Computed values

r2SCAN+U predicts that MnB2O4 (space group Pc) has a cell volume per atom of 9 Å³ per atom.
DFT-PBEsol gives ScCr$_{4}$Fe$_{8}$ (space group I4/mmm, no. 139) a cell volume per atom of 11 Å³ per atom.